Simulation summary

DFT-r2SCAN run on Y2VAsO8 in I-4m2 finished: mean atomic volume = 13.2 Å³ per atom
HISS run on YAgSe2 in P3m1, no. 156 finished: computed electronic band gap = 3.06 eV
DFT-r2SCAN run on Sc2SSe2 in Immm, no. 71 finished: effective mass of electrons = 0.46 m_0
DFT-HSE06 run on Al2PSb in R3m, no. 160, +0.75% uniaxial deformation along [0001] finished: mean atomic volume = 24.8 Å³ per atom
optB88-vdW run on Au6LiAg in Cmmm, no. 65 (remark: doubtful: it includes the strain energy of another functional's geometry) finished: energy of mixing ΔE_mix (reference states: Au3Ag and Au3Li, both in space group I4/mmm) = 5.773 meV/atom
PET-MAD-S 1.6 (machine-learned potential) run on ScAlN2 in P3m1, no. 156, (11-20) plane strained biaxially by +2% finished: mean atomic volume = 12.7 Å³ per atom
DFT (LDA) run on Co4Al3Si in P4/mmm, no. 123 finished: electronic DOS in a window of about ±0.2 eV centered on the Fermi energy = 0.642 states/eV per atom, spin polarisation near the Fermi level = 5.82 %, highest spin moment of any atom = 0.315 Bohr magnetons
DFT-r2SCAN run on BaSe2Te in Cc, no. 9 (remark: doubtful: it relaxed to a cell whose proportions differ from the given one's by over 8%) finished: transverse sound velocity v_t of the polycrystalline aggregate = 1.349 km s⁻¹, Debye temperature (elastic) = 133.3 K
DFT-PBEsol run on Ge5SiN8 in F-43m, no. 216, (111) plane strained biaxially by -0.75% finished: computed electronic band gap = 1.93 eV
DFT-PBEsol run on Zr4MgSn in I422, no. 97 finished: C33 = 160.4 GPa, C44 = 63.22 GPa, Drude plasma energy ħω_p averaged over directions = 2.555 eV, free-carrier plasma energy in the ab plane = 2.259 eV, ħω_p,c = 3.062 eV, orientationally averaged ρλ figure of merit = 19.70 10⁻¹⁶ Ω m²
DFT-PBEsol run on La4Rh4PbSi3 in I4mm, no. 107 finished: electronic DOS in a window of about ±0.4 eV centered on the Fermi energy = 0.886 states/eV per atom, arithmetic mean of the Voigt and Reuss shear moduli = 32.69 GPa, isotropic Young's modulus in the Voigt–Reuss–Hill (VRH) scheme = 85.00 GPa, C11 = 170.9 GPa, C12 = 18.40 GPa, C13 = 49.48 GPa
rVV10 run on Ir2SOCl2 in Pm, no. 6 finished: mean atomic volume = 17.9 Å³ per atom